Calculations on INT1 for aqueous HF/H₃O⁺-mediated Si–Ge cleavage in Si(GeH₃)₂(OH)–GeH₃ (SiGe cluster model) (3 further explicit waters, etchant at 1 mol/L, its parts already together, associative path; at this point: adduct) with ωB97M-V/SMD//B3LYP-D4 yield a bond order (Wiberg) of the Si–Ge linkage to the departing fragment of 0.96, a charge of the central Si in Knizia's intrinsic atomic orbital scheme of 0.61 e, a leaving-germanium IAO charge of 0.24 e and a Si–F Wiberg index for the newly created bond of 0.41.

Calculations on the initial intermediate of aqueous F⁻ cleavage of the Si-Ge bond in SiH₂(GeH₃)-GeH₃, a cluster model for SiGe (4 further explicit waters, etchant at 1 mol/L, associative path; at this point: adduct) with ωB97M-V/SMD//B3LYP-D4 yield a bond order (Wiberg) of the Si–Ge linkage to the departing fragment of 0.95, a charge of the central Si in Knizia's intrinsic atomic orbital scheme of 0.63 e, a leaving-germanium IAO charge of 0.16 e and a Si–F Wiberg index for the newly created bond of 0.33.

Calculations on the third transition state for Si–Ge bond cleavage in SiH₂(GeH₃)-GeH₃ (SiGe cluster model) by HF in water (4 further explicit waters, etchant at 1 mol/L, associative path; at this point: H transfer) with ωB97M-V/SMD//B3LYP-D4 yield a bond order (Wiberg) of the Si–Ge linkage to the departing fragment of 0.05, a charge of the central Si in Knizia's intrinsic atomic orbital scheme of 0.89 e and a leaving-germanium IAO charge of -0.13 e.